[optB88-vdW//rev-vdW-DF2] the reaction Si3H8* → SiH3SiH2SiH2* + H* on Si-terminated NbSi2(10-12) precovered with 3.9 N(CH3)2 per nm², 1.53 nm² cell (remark: the same calculation in rev-vdW-DF2 missed its lab check on clean surfaces' barriers; the surface itself rearranges; the layer rearranges into a higher form than its reference, and a lower one may exist; it binds differently on the clean surface): TS energy shift, covered minus clean surface, gas-referenced = 0.93 eV
[rev-vdW-DF2] CH3CH2OH* → CH3CH2O* + H* on Rh(111) at a MeCp precoverage of 1.9 nm⁻², periodic surface cell of 1.57 square nanometres (remark: this method missed its lab check on clean surfaces' barriers; it binds differently on the clean surface; the clean surface's cell may differ in width): TS energy shift, covered minus clean surface, gas-referenced = -0.07 eV
[rev-vdW-DF2] reaction Ru(Me-amd)2(CO)2* → Ru(Me-amd)2(CO)* + CO* on Ru(10-15) precovered with 1.8 Me-amd per nm², 1.69 nm² cell, Me-amd: N,N'-dimethylacetamidinate (remark: this method missed its lab check on clean surfaces' barriers; it binds differently on the clean surface): TS energy shift, covered minus clean surface, gas-referenced = 1.68 eV
[RPBE//rev-vdW-DF2] dissociation CH3CH(CH3)OH* → CH3CH(CH2)OH* + H* on the Mo(110) surface precovered with 1.1 toluene molecules per nm², periodic surface cell of 1.75 square nanometres (remark: the clean surface's cell may differ in width): TS energy shift, covered minus clean surface, gas-referenced = 0.12 eV
[RPBE//rev-vdW-DF2] SiH4* → SiH3* + H* step on Co/Si-terminated CoSi(100) carrying 3.2 preadsorbed N,N'-dimethylacetamidinate (Me-amd) ligands per nm², 1.56 nm² cell, Me-amd: N,N'-dimethylacetamidinate (remark: the layer has a lower arrangement that the search missed; the clean surface's cell may differ in width; the clean surface's value is doubtful): TS energy shift, covered minus clean surface, gas-referenced = 1.11 eV
[r2SCAN+rVV10//rev-vdW-DF2] HCOOH* → HCOO* + H* on Ir(211) at a MeCp precoverage of 1.6 nm⁻², periodic surface cell of 1.82 square nanometres (remark: the same calculation in rev-vdW-DF2 missed its lab check on clean surfaces' barriers; the clean surface's cell may differ in width): TS energy shift, covered minus clean surface, gas-referenced = -0.06 eV
[r2SCAN+rVV10//rev-vdW-DF2] reaction Ni(CH2CHCH2)(Cp)* → Ni(Cp)* + CH2CHCH2* on Ni/Si-terminated NiSi(111) precovered with 2.6 N(CH3)2 per nm², periodic surface cell of 1.16 square nanometres (remark: the same calculation in rev-vdW-DF2 missed its lab check on clean surfaces' barriers; the barrier may be too high, as the path starts above the reactants' lowest state; the layer rearranges into a higher form than its reference, and a lower one may exist; it binds differently on the clean surface): TS energy shift, covered minus clean surface, gas-referenced = 1.24 eV
[r2SCAN+rVV10//rev-vdW-DF2] reaction ScCp3* + H* → ScCp2* + CpH* on Al/Sc-terminated Al3Sc(111) precovered with 6.9 H per nm², periodic surface cell of 2.03 square nanometres (remark: the same calculation in rev-vdW-DF2 missed its lab check on clean surfaces' barriers; the surface itself rearranges; the search may have missed a lower arrangement of the layer; a lower path, on which other bonds change too, may exist; only an estimate, as no saddle converged; the clean surface's cell may differ in width; the clean surface's value is doubtful): TS energy shift, covered minus clean surface, gas-referenced = 1.12 eV
[rev-vdW-DF2] MoO2Br2(a) → MoO2Br(a) + Br(a) on Si-terminated Mo3Si(110) predosed to a coverage of 17.7 Mo atoms/nm², periodic surface cell of 1.35 square nanometres (remark: this method missed its lab check on clean surfaces' barriers; the clean surface's value is doubtful): TS energy shift, covered minus clean surface, gas-referenced = -4.60 eV
[optB88-vdW//rev-vdW-DF2] the reaction Si3H8* + F* → SiH3SiH2SiH2* + HF* on Si-terminated PtSi(011) (axes b < a < c) precovered with 5.1 F per nm², 1.58 nm² cell (remark: the same calculation in rev-vdW-DF2 missed its lab check on clean surfaces' barriers; the clean surface's value is doubtful): TS energy shift, covered minus clean surface, gas-referenced = 0.99 eV
[rev-vdW-DF2] dissociation of adsorbed SiHCl3 into SiHCl2* and Cl* on the Ru/Si-terminated (110) surface of CsCl-type RuSi at an O precoverage of 12.3 nm⁻², periodic surface cell of 0.97 square nanometres (remark: this method missed its lab check on clean surfaces' barriers; the layer has a lower arrangement that the search missed; the barrier may be too high, as the path starts above the reactants' lowest state; the surface itself rearranges; counts from the reactant's rearranged layer; the top may be too high, as its layer is in a higher form than the reactant's; the search may have missed a lower arrangement of the layer; may include a further rebuilding of the surface; the clean surface's value is doubtful; it binds differently on the clean surface): TS energy shift, covered minus clean surface, gas-referenced = 2.37 eV
[r2SCAN+rVV10//rev-vdW-DF2] the reaction Si3H8* → SiH3SiHSiH3* + H* on Si-terminated C54-TiSi2(111) precovered with 3.9 (Cp) per nm², 1.82 nm² cell (remark: the same calculation in rev-vdW-DF2 missed its lab check on clean surfaces' barriers; the layer has a lower arrangement that the search missed; the surface itself rearranges; the layer rearranges into a higher form than its reference, and a lower one may exist; the barrier may be too low, as DFT didn't follow the whole path; the clean surface was searched harder than the layer; it binds differently on the clean surface; the clean surface's cell may differ in width; the clean surface's value is doubtful): TS energy shift, covered minus clean surface, gas-referenced = 2.49 eV
[RPBE//rev-vdW-DF2] the reaction TaCl* → Ta* + Cl* on Al-terminated Al3Ta(110) precovered with 8.6 C per nm², 1.4 nm² cell (remark: the layer has a lower arrangement that the search missed; the saddle has no imaginary mode on a rigid slab; the surface itself rearranges; may include a further rebuilding of the surface): TS energy shift, covered minus clean surface, gas-referenced = -2.70 eV
[r2SCAN+rVV10//rev-vdW-DF2] reaction Si3H8* → SiH3SiH2SiH2* + H* on Si-terminated IrSi(011) (axes b < a < c) precovered with 4.4 PF3 per nm², periodic surface cell of 1.57 square nanometres (remark: the same calculation in rev-vdW-DF2 missed its lab check on clean surfaces' barriers; it binds differently on the clean surface; the clean surface's value is doubtful): TS energy shift, covered minus clean surface, gas-referenced = 1.07 eV
[r2SCAN+rVV10//rev-vdW-DF2] surface step Ni(CH2CHCH2)2* → Ni(CH2CHCH2)(CH2CHCH)* + H* on the Ni termination of δ-Ni2Si(100) (cell axes b < a < c) covered beforehand with 2.9 N(CH3)2 per nm², periodic surface cell of 1.05 square nanometres (remark: the same calculation in rev-vdW-DF2 missed its lab check on clean surfaces' barriers; the layer rearranges into a higher form than its reference, and a lower one may exist; it binds differently on the clean surface): TS energy shift, covered minus clean surface, gas-referenced = 1.46 eV
[rev-vdW-DF2] the reaction MoH2Cp2* → MoH2(cyclo[CCHCHCHCH])(Cp)* + H* on Si-terminated tetragonal MoSi2(112) precovered with 3.0 (Cp) per nm², 1.65 nm² cell (remark: this method missed its lab check on clean surfaces' barriers; the search may have missed a lower arrangement of the layer; it binds differently on the clean surface): TS energy shift, covered minus clean surface, gas-referenced = 0.40 eV